When the etch step PF3(g) → F (on 1 Ga) + PF2 (on 1 P) (PF3 breaking its P-F bond) on (110)-oriented GaP with a clean surface (1.25 nm² slab cell) is calculated with r2SCAN+rVV10 (remark: not checked against measurements), the intrinsic activation energy (relative to the adsorbed reactant) is 0.59 eV, the relative energy of the transition state, with the separated reactants as zero is 0.02 eV, the reverse activation barrier, Ea,rev is 0.40 eV and the highest overall barrier between any state and a later state on the energy profile is 0.59 eV. When the reaction Si-O + H2 → Si-H + H-O of one molecule with one Si-O bond in densified amorphous SiO2 (at the bond with the lowest transition state found) is calculated with rev-vdW-DF2 on r2SCAN+rVV10 geometries (remark: barely checked against measurements; the glass is a bond-switching model; probably about 0.2 eV too low, to judge by coupled cluster on molecules), the ETS − E(lowest state of the molecule beside the bond) is 1.71 eV. When the reaction SiH(NMe2)3 → SiH(NMe2)2* + NMe2* (dissociative adsorption) on bare β-Si3N4(0001) (1.50 nm² cell) is calculated with r2SCAN+rVV10 (remark: this method missed its lab check on barriers; a higher saddle may lie on the way), the Ea (from the adsorbed state) is 1.26 eV, the energy of the activated complex with the isolated reactants taken as zero is -2.70 eV and the activation energy of the backward reaction is 0.03 eV. When the reaction O-H* + InEt2(hmds) → O-InEt2* + SiMe3(NHSiMe3) (first ligand exchange; hmds = bis(trimethylsilyl)amido) on hydroxylated bixbyite In2O3(111) with 3.4×10¹⁴ cm⁻² bridging OH groups (in-plane supercell area 1.78 nm²) is calculated with HSE06-D3(BJ)//r2SCAN+rVV10 (remark: r2SCAN+rVV10 missed its lab check on barriers), the activation barrier from the adsorbed state is 0.29 eV, the ΔE‡ measured from the infinitely separated reactants is -1.95 eV and the reverse barrier height with respect to the products in their adsorbed state is 0.14 eV. We ran r2SCAN+rVV10 on the reaction Ga(CH3)3(g) → Ga(CH3)2* + CH3* (dissociative adsorption; Ga(CH3)2 goes to the N atom and CH3 to the In atom) at two bonded surface atoms (bare In and bare N) on clean InN(11-20) surface (in-plane supercell area 1.40 nm²) (remark: this method missed its lab check on barriers; a barrierless path may exist) and found that its activation barrier from the adsorbed state is 0.17 eV, its ΔE‡ measured from the infinitely separated reactants is -1.82 eV and its barrier for the reverse reaction is 0.37 eV. When the reaction C2H2(g) → C2H2* (addition to dangling bonds; one C atom bonds to each site) at the two atoms of one dimer (bare Si and bare Si) on otherwise Cl-covered Si(001)-2×1 (2.36 nm² cell) is calculated with rev-vdW-DF2//r2SCAN+rVV10 (remark: r2SCAN+rVV10 missed its lab check on barriers), the Ea (from the adsorbed state) is 0.03 eV, the energy of the activated complex with the isolated reactants taken as zero is -0.76 eV and the activation energy of the backward reaction is 2.29 eV. When the ligand transfer F* + HfCl4 → Cl* + HfFCl3, which hands Cl to a top Zn atom (originally bonded to 4 F and 1 O) on fluorinated (10-10)-oriented wurtzite ZnO, fluorine areal density 11.9×10¹⁴ cm⁻² (1.34 nm² slab cell) is calculated with r2SCAN+rVV10 (remark: this method missed its lab check on barriers; a higher saddle may lie on the way; the saddle may be that of another motion; the surface is metastable, as it has a lower form), the intrinsic activation energy (relative to the adsorbed reactant) is 0.43 eV, the relative energy of the transition state, with the separated reactants as zero is -1.64 eV and the energy barrier of the back reaction from the adsorbed products is 0.69 eV. When the ligand transfer F* + Ga(CH3)3 → CH3* + GaF(CH3)2, which hands CH3 to a top La atom (originally bonded to 9 F) on LaF3(0001) facet (1.33 nm² slab cell) is calculated with ωB97M-V//r2SCAN+rVV10 (remark: r2SCAN+rVV10 missed its lab check on barriers; a higher saddle may lie on the way; a lower path may exist), the intrinsic activation energy (relative to the adsorbed reactant) is 1.81 eV, the relative energy of the transition state, with the separated reactants as zero is 0.74 eV and the energy barrier of the back reaction from the adsorbed products is 0.10 eV.